Simulation summary

[HSE06 hybrid DFT] ScGaAl2O6(10-10) slab (space group No. 164), 5.4 Å slab: ionization energy = 7.4 eV